Computed values

We ran r²SCAN+rVV10 on the reaction SiCl3* → SiCl2* + Cl* (further dissociation; following Si2Cl6 → SiCl3* + SiCl3*; the grafted Si is bonded to one O of the surface; SiCl3 = trichlorosilyl) on adsorbate-free α-Al2O3(0001) surface (1.37 nm² simulation cell) and found that its ZPE correction to Ea (initial state of the path as reference) is -0.01 eV.